| compound | symmetry | case | method | remark | result |
|---|---|---|---|---|---|
| Ti5Si3 | P63/mcm | Mg on Si's site, rich limits set by the pure elements or spontaneous vacancies, ignoring other compounds | r²SCAN | not checked against measurements | Mg impurity formation energy in the Ti-rich limit, referenced to bulk Mg 1.44 eV; Mg impurity formation energy in the Si-rich limit, referenced to bulk Mg 3.62 eV |
| tin interstitial in amorphous SiOCN with 11% hydrogen | - | +2 charge state, Fermi level at the middle of the gap, averaged over supercells using the most stable site in each | r²SCAN | not checked against measurements; the glass is a bond-switching model | solution energy with respect to elemental bulk Sn 3.34 eV; solution energy with a gas-phase Sn atom as reference 0.22 eV |
| first transition state in the aqueous cleavage of the Ge-Ge bond of Ge(GeH3)(OH)F-GeH3 (a cluster model of germanium) by F⁻ | - | 3 further explicit waters, etchant at 1 mol/L, associative path; at this point: Ge-F forms | B3LYP-D4/C-PCM | - | Ge–Ge distance to the leaving group 2.453 Å; absolute value of the imaginary frequency 57 cm⁻¹; internuclear distance of the nascent Ge–F bond 2.983 Å; bond angle between the attacking and departing groups 85 deg |
| AlN(10$\bar{1}$0) with each surface Al terminated by one F and each surface N by one H | - | etch step *Al + *NH2 + HBr(g) → *Al-Br + NH3(g) (HBr turning NH2 into NH3; once the site has reacted with 1 HBr), 0.93 nm² supercell | HSE06-D3(BJ)//r2SCAN+rVV10 | the reference surface relaxed to a lower form | computed pre-reaction bandgap of the thin slab with surface states 5.52 eV; energy of the highest occupied state of the initial slab, referenced to vacuum -8.85 eV; position of the slab's lowest empty level prior to reaction, with the vacuum level set to zero -3.32 eV |
| c-indium oxide | - | Re-for-In substitution ($\mathrm{Re_{In}}$), indium site having 6 oxygen neighbours, mean distance 2.18 Å, excess of spin-up over spin-down worth 2 μB at charge +2 and 3 μB at charge +1, charge +2 relaxed to a metastable form | r²SCAN | the host also self-traps holes; such energies were too low in their lab check | classical (Franck-Condon) emission energy for radiative hole capture at charge +1 0.46 eV |
| fluorine-terminated m-HfO$_2$($\bar{1}$11) with a F surface density of 18.3 nm⁻² | - | ligand transfer F* + SiCl(CH3)3 → Cl* + SiF(CH3)3, which hands Cl to a top Hf atom (originally bonded to 5 F and 3 O), surface unit cell of 1.31 nm² | r2SCAN+rVV10 | a surface atom is also pulled from its site; the product has a lower form; the starting site has a lower form; the surface is metastable, as it has a lower form | zero-point correction to ΔE$_r$, non-interacting reactants to non-interacting products -0.01 eV |
| otherwise adsorbate-free Ge(001)-(2×1) | - | reaction CH2* → CH* + H* (decomposition of an adsorbed fragment; the group's H moves to a surface Ge atom that is two bonds from its site) bridging the two atoms of one dimer (Ge and Ge), surface cell area 2.56 nm² | RPBE//r2SCAN+rVV10 | not checked against measurements; other bonds change too; the initial surface has a lower form; the surface rearranged as it relaxed | reaction energy 1.37 eV |
| Si | Fd-3m | interstitial Ti at the 90° Shockley partial, Burgers vector 1/6⟨112⟩, line along ⟨110⟩, glide plane (111), core structure: glide set, with the single-period reconstruction, one defect per 15.4 Å of line | r²SCAN | not checked against measurements | charge transition level ε(+1/0) at the dislocation core, relative to the bulk VBM 0.44 eV; (+1/0) transition level above the bulk valence band maximum for the defect in bulk material 0.69 eV |
| amorphous Ga-Zn-O with Ga:Zn = 2:1 | - | metal with a share of the trapped electrons at interstitial H (charge -1; with two electrons trapped on metals) | HSE06 ΔSCF on r2SCAN geometries | not checked against measurements; a learned potential made the glass; without the cell's charged background, about 0.2 eV higher per unit of positive charge; some sites aren't minima in HSE06; most sites include a lasting rearrangement of the glass | mean Ga 2p core-level binding-energy shift over 39 Ga sites (relative to the Ga mean in the defect-free film) -0.55 eV; Ga 2p CLS (min. of 39 Ga sites, site BE minus average Ga BE in the defect-free film) -1.13 eV; Ga 2p binding energy minus its mean over Ga atoms in the defect-free film, highest of 39 sites where the atom in question is Ga 0.00 eV; ΔE$_B$(Ga 2p) relative to the Ga average in the defect-free film (mean of the 34 sites coordinated to 3 O) -0.57 eV; ΔE$_B$(Ga 2p) relative to the Ga average in the defect-free film (mean of the 3 sites coordinated to 4 O) -0.47 eV |
| reduction half-reaction of [VOF$_3$(H$_2$O)]⁻ in aqueous solution, [VOF$_3$(H$_2$O)]⁻ + H$_2$O + H⁺ + e⁻ → [VF$_3$(OH)(H$_2$O)$_2$]⁻ | - | - | ωB97M-V/C-PCM//B3LYP-D4 with no outer waters | the same calculation in ωB97M-V/SMD missed its lab check | standard reduction potential vs. SHE 0.21 V |
| carbon | Fd$\bar{3}$m, #227 | vacancy–Be defect pair ($\mathrm{Vac_{C}}$–$\mathrm{Be_{C}}$), spin state with total moment 2 μB for defect charge -2 and 1 μB for defect charge -3 | r²SCAN | an unsure charge correction; such values missed their lab check | E$_{rel}$ (q = -2, from the q = -3 geometry) 0.12 eV; S$_{HR}$ in charge state -2, from the geometry of charge state -3 2.1; effective phonon energy at charge -2, -2/-3 configuration coordinate 57 meV; E$_{rel}$ (q = -3, from the q = -2 geometry) 0.12 eV; S$_{HR}$ in charge state -3, from the geometry of charge state -2 2.2; effective phonon energy at charge -3, -2/-3 configuration coordinate 54 meV |
| isolated slab with 6 metal-atom layers built from bulk ferroelectric Pca21 ZrO$_2$ in the (111) orientation | - | polar axis c, with 1 × (OH⁻ added on the positive face and H⁺ added on the negative face), doped with 1 Ti for Zr per 46 Å² cell, dopants in the middle layers | r2SCAN+rVV10 | not checked against measurements | ⟨ECoN⟩ of Ti 5.7; average bond length d$_{avg}$ at the Ti site 2.007 Å; average Bader effective charge of Ti 2.35 e; average change in bond vectors far from the dopants 0.01 Å |